O vacancy with added H and F near the interface of monoclinic HfO2(001) on amorphous SiO2, d = 0.2 Å from interface 1 into m-HfO2
functional: DFT-r2SCAN
remark: one site in one model; includes a wider rearrangement of the stack; the same calculation in HSE06 missed its lab check
transition level above valence band of monoclinic HfO2 (+2/0): 2.43 eV